InGaPAs (R3m)
functional: PET-MAD-S 1.6 (machine-learned potential)
formation enthalpy: -0.4 eV per atom

Nb2Se8I (I422, No. 97)
functional: PBE
remark: doubtful: it includes the strain energy of another functional's geometry
formation enthalpy: -0.6 eV per atom

GaAl2PAs2 (P3m1)
functional: PBEsol
formation enthalpy: -0.4 eV per atom

Bi4Sb2Te9 (Cm, No. 8)
functional: PET-MAD-S 1.6+D3(BJ) (machine-learned potential)
formation enthalpy: -0.2 eV per atom

La6YLuO12 (R-3, No. 148)
functional: MACE-MPA-0 (machine-learned potential)
formation enthalpy: -3.7 eV per atom

ordered Hf0.25Zr0.25Ti0.5GeSi (C2, No. 5)
functional: PBE
formation enthalpy: -0.5 eV per atom

nickel(III) oxide (Ni2O3) (R-3c, No. 167)
functional: PBEsol
remark: doubtful: it includes the strain energy of another functional's geometry
formation enthalpy: -0.9 eV per atom
observed: Ni2O3 (phase not stated): formation enthalpy = -489.5 kJ/mol, or -1.015 eV/atom

In2Bi (P-6m2, No. 187)
functional: PET-MAD-S 1.6 (machine-learned potential)
formation enthalpy: 0.1 eV per atom

Ta3ZrNb2N3 (Cm, No. 8)
functional: MACE-MPA-0 (machine-learned potential)
formation enthalpy: -1.0 eV per atom

Hf2TiN3 (Immm)
functional: PET-MAD-S 1.6 (machine-learned potential)
formation enthalpy: -1.9 eV per atom

ordered In0.5Al0.5P (R3m, No. 160)
functional: r2SCAN+rVV10
remark: doubtful: it includes the strain energy of another functional's geometry
formation enthalpy: -0.5 eV per atom

NiSnBr6 (R3, No. 146)
functional: rev-vdW-DF2
formation enthalpy: -0.8 eV per atom

Ga4P3N (Cm, No. 8)
functional: PET-OMAD-S (machine-learned potential)
formation enthalpy: -0.2 eV per atom

InAl2N2P (P3m1, No. 156)
functional: r²SCAN
formation enthalpy: -0.6 eV per atom

ordered Hf0.5Zr0.5N (P4/mmm, No. 123)
functional: optB88-vdW
remark: doubtful: it includes the strain energy of another functional's geometry
formation enthalpy: -2.0 eV per atom

ordered Rb0.5K0.5AlF4 (Cmmm, No. 65)
functional: MS2
remark: doubtful: it includes the strain energy of another functional's geometry
formation enthalpy: -3.3 eV per atom

LuOs2Si2 (I4/mmm, No. 139)
functional: PBEsol
formation enthalpy: -0.7 eV per atom

ordered PtSi0.75Ge0.25 (Pm, No. 6)
functional: PET-OMat-S (machine-learned potential)
formation enthalpy: -0.6 eV per atom

Mo3InSe3 (P63/m)
functional: TPSS
remark: doubtful: it includes the strain energy of another functional's geometry
formation enthalpy: -0.4 eV per atom

ordered W0.5Mo0.5Si2 (Cmmm, No. 65)
functional: PBE
remark: doubtful: it includes the strain energy of another functional's geometry
formation enthalpy: -0.4 eV per atom

MgCd2Zn3S3Se3 (P31m, No. 157)
functional: r2SCAN+rVV10
formation enthalpy: -0.9 eV per atom

Si8C7Ge (Pm, No. 6)
functional: PBE
remark: doubtful: it includes the strain energy of another functional's geometry
formation enthalpy: 0.0 eV per atom

Zr2CN (C2/m)
functional: MACE-MPA-0 (machine-learned potential)
formation enthalpy: -1.3 eV per atom

lead sulfite (PbSO3) (P21/m, No. 11)
functional: PBE+rVV10L
remark: doubtful: it includes the strain energy of another functional's geometry
formation enthalpy: -1.4 eV per atom
observed: PbSO3 (phase not stated): formation enthalpy = -669.9 kJ/mol (298 K)